[r²SCAN] Σ9(114) GB in Cu: grain boundary energy = 0.732 J m-2, GB excess volume = 0.153 Å, specific grain boundary resistance = 0.111 fΩ m²
[HSE06 (on a learned potential's structure, coarse mesh)] Σ = 13 (134) boundary in molybdenum: grain boundary energy = 2.186 J m-2
[r²SCAN] Ru (10-13) grain boundary (structure 2): grain boundary energy = 1.101 J m-2, GB excess volume = 0.0522 Å, specific grain boundary resistance = 0.517 fΩ m²